1. MgZn₃S₂Te₂ [Pm, monoclinic]: PET-OMAD-S (machine-learned potential) lowest zone-centre optic mode frequency (negative when imaginary) 33.42 cm^-1
2. CsLiTe [P4/nmm, tetragonal]: DFT (PBEsol) lowest zone-centre optic mode frequency (negative when imaginary) 48.43 cm^-1, average electronic part of the relative permittivity 4.861, mean long-wavelength refractive index 2.205, birefringence n∥ − n⊥ relative to the optic axis -0.112
3. PtPbBiO₆ [P312, trigonal], (0001) in-plane biaxial strain of +1.2%: SevenNet-0 (machine-learned potential) lowest zone-centre optic mode frequency (negative when imaginary) 59.76 cm^-1
4. YRe₂Ga₂C [P4/mmm, tetragonal], lattice parameters set to YMn₂Ga₂C values: DFT (PBEsol) lowest zone-centre optic mode frequency (negative when imaginary) -191.8 cm^-1